When BaMgAu (P-62m) is calculated with AM05, the computed band-gap energy is 0.0 eV. We ran HSE06 on tetragonal KCsH$_{2}$Br$_{4}$ (I422, No. 97) and found that its cell volume per atom is 33 Å3/atom. When a Cu atom occupying a Ru lattice site in tetragonal NiRu$_{2}$B$_{2}$ (P4/mbm, No. 127) (1 out of 16) is calculated with AM05, the density of states N(E) averaged over approximately E$_{F}$ ± 0.4 eV is 0.637 states/eV per atom. When a (100)-oriented orthorhombic Mo$_{4}$W$_{2}$Nb surface (Fmmm, No. 69) (t$_{film}$ = 6.3 Å) is calculated with r2SCAN, the vacuum work function is 3.9 eV. When BaScSn (P4/nmm) is calculated with PBEsol, the elastic constant C$_{33}$ is 44.63 GPa, the elastic constant C$_{44}$ is 12.68 GPa, the VRH Poisson's ratio is 0.313, the polycrystalline longitudinal sound velocity is 3.330 km s⁻¹, the aggregate shear-wave velocity V$_{S}$ is 1.736 km s⁻¹ and the Debye temperature derived from elastic moduli is 180.8 K. We ran r2SCAN on a Sb atom occupying a S lattice site (site 3 of 3) in trigonal ZnHg$_{5}$S$_{3}$Se$_{3}$ (P3m1, No. 156) (1 out of 9) and found that its substitutional energy is 1.9 eV. We ran PBEsol on a (100)-oriented tetragonal GaCuPd surface (I4mm, No. 107) (t$_{film}$ = 7.7 Å) and found that its vacuum work function is 4.6 eV. When Sn substituting for Ge in V4GaGe (P4/mmm) (1 in 4) is calculated with N12, the density of states N(E) averaged over approximately E$_{F}$ ± 0.4 eV is 0.788 states/eV per atom. We ran r2SCAN on hexagonal WV$_{2}$CrN$_{4}$ (P$\bar{6}$m2, No. 187) and found that its unit-cell parameter a is 2.769 Å and its length of lattice vector c is 10.65 Å. We ran r2SCAN on a neutral O vacancy in HCuOF (P21/c) (32-atom cell) and found that its computed ε(lowest unoccupied) − ε(highest occupied) is 0.295 eV. We ran vdW-DF2 on a (110)-oriented orthorhombic Bi$_{3}$AgO$_{4}$Br$_{2}$ surface (Amm2, No. 38) (t$_{film}$ = 3.9 Å) and found that its ionization energy is 6.3 eV. When a (11$\bar{2}$0)-oriented rhombohedral BiSn$_{3}$LiTe$_{5}$ surface (R3m, No. 160) (t$_{film}$ = 8.8 Å) is calculated with HSE06, the computed direct gap E$_{g}$,dir is 1.138 eV. We ran TASK on As substituting for O in pyrite-type SnO2 (Pa-3) (1 in 16) (remark: doubtful) and found that its computed largest energy gap near the Fermi level is 1.077 eV. Experiment gives undoped SnO2 (P42/mnm) a band gap of 3.5 eV (approximate). When a neutral Li interstitial in monoclinic VMgO$_{2}$ (C2/m, No. 12) (relative to the pure elements, supercell of 32 atoms) is calculated with PBEsol (remark: doubtful: the cell isn't fully relaxed), the ΔE$_{f}$ is 4.5 eV. We ran r2SCAN on a Sn atom occupying an Al lattice site (next to 4 As) in rhombohedral Al$_{2}$Ga$_{5}$As$_{6}$Sb (R3m, No. 160) (1 out of 6) and found that its unit-cell parameter a is 4.095 Å, its length of lattice vector c is 69.73 Å, its average nearest-neighbor distance at the 4-coordinate dopant site is 2.656 Å and its relative change in mean atomic volume is 1.828 %. We ran PBEsol on a neutral Sc-on-In antisite (site 2 of 2) in rhombohedral In$_{2}$ScRbCl$_{6}$ (R3, No. 146) (40-atom simulation cell) and found that its total magnetic moment per cell is 2 μB and its maximum atom-resolved spin moment is 0.509 μB. We ran HSE06 on Sb substituting for Ta in TaPd (P4/nmm) (1 in 16) and found that its substitutional energy is 0.2 eV. When a neutral Ga-on-Zr antisite in hexagonal AlGaPt$_{2}$Zr$_{2}$ (P$\bar{6}$m2, No. 187) (36-atom simulation cell) is calculated with r2SCAN (remark: doubtful: the cells may differ in a second way, such as a distortion that only some of them made, so their differences needn't come from the stated change), the density of states N(E) averaged over approximately E$_{F}$ ± 0.4 eV is 0.580 states/eV per atom. When a Cr atom occupying a Ti lattice site in tetragonal Pt$_{9}$Ti$_{2}$Zr (P4/mmm, No. 123) (1 out of 4) is calculated with r2SCAN, the spin polarization near the Fermi level is 25.19 %, the total magnetic moment per cell is 3.688 μB and the maximum atom-resolved spin moment is 3.558 μB. We ran r2SCAN on tetragonal Al$_{5}$CuIr$_{4}$ (P4/mmm, No. 123) and found that its unit-cell parameter a is 2.968 Å and its length of lattice vector c is 15.11 Å. When Al substituting for B (site 6 of 6) in B6As5Sb (Pm) (1 in 24) is calculated with ωB97X, the computed largest energy gap near the Fermi level is 5.788 eV and the computed ε(lowest unoccupied) − ε(highest occupied) is 5.788 eV. We ran r2SCAN on monoclinic FeCaGe$_{2}$O$_{6}$ (C2/c, No. 15) and found that its cell volume per atom is 12 Å3/atom. We ran MS-B86bl on a neutral Al vacancy (site 1 of 2) in Sc4Al3N7 (C2/m) (42-atom cell) (remark: doubtful: the moment doesn't fit the electron count, so bands are partly filled on this k-mesh) and found that its total magnetic moment per cell is 1.407 μB and its maximum atom-resolved spin moment is 0.170 μB. When a S atom occupying an As lattice site (next to 1 Al and 3 In) in monoclinic AlIn$_{2}$As$_{2}$Sb (Cm, No. 8) (1 out of 12) is calculated with HSE06, the computed largest energy gap near the Fermi level is 0.574 eV and the computed ε(lowest unoccupied) − ε(highest occupied) is 0.000 eV. We ran HSE06 on the (010) surface of CuPdBiSe3 (P212121) (11.9 Å film) and found that its computed direct gap E$_{g}$,dir is 1.006 eV. When a Ge atom occupying a Ga lattice site in orthorhombic GaRu$_{2}$Y$_{5}$ (Fmmm, No. 69) (1 out of 4) is calculated with PET-MAD-S 1.6 (machine-learned potential), the substitutional energy is -0.6 eV. When monoclinic Mo$_{4}$ZrHfO$_{16}$ (C2, No. 5) is calculated with HSE06, the cell volume per atom is 13 Å3/atom. When a (110)-oriented cubic GaIrFeTi surface (F$\bar{4}$3m, No. 216) (t$_{film}$ = 8.4 Å) is calculated with PBEsol, the net spin moment is 0.2 μ_B/atom. We ran SOGGA on the (11-20) surface of Sr6Pt2Au (P-31m) (11.1 Å film) (remark: doubtful: it includes the strain energy of another functional's geometry) and found that its surface energy is 0.6 J/m^2. When a (101)-oriented tetragonal SnGaMg$_{4}$ surface (P4/mmm, No. 123) (t$_{film}$ = 15.2 Å) is calculated with r2SCAN (remark: doubtful), the density of states N(E) averaged over approximately E$_{F}$ ± 0.2 eV is 0.363 states/eV per atom. We ran PBEsol on a neutral Pd-on-Cu antisite in ScPdCuSn (F-43m) (32-atom cell, from the pure elements) and found that its ΔE$_{f}$ is -0.9 eV. When hexagonal Rh$_{3}$MgCa$_{2}$ (P6$_{3}$/mmc, No. 194) is calculated with MACE-MPA-0 (machine-learned potential), the G$_{VRH}$ is 30.49 GPa, the E$_{Hill}$ is 81.58 GPa, the elastic constant C$_{11}$ is 139.8 GPa, the elastic constant C$_{12}$ is 68.54 GPa, the elastic constant C$_{13}$ is 52.13 GPa and the elastic constant C$_{33}$ is 131.9 GPa.